[r²SCAN+rVV10] tetragonal Ba3TiS5 [#140]: root-mean-square displacement of Ba along one axis at 0 K = 0.041 Å, root-mean-square displacement of Ti along one axis at 0 K = 0.042 Å, root-mean-square displacement of S along one axis at 0 K = 0.060 Å
[r2SCAN meta-GGA] ScAlWO6 [P-31c]: root-mean-square displacement of Sc along one axis at 0 K = 0.043 Å, root-mean-square displacement of Al along one axis at 0 K = 0.044 Å, root-mean-square displacement of W along one axis at 0 K = 0.027 Å, root-mean-square displacement of O along one axis at 0 K = 0.052 Å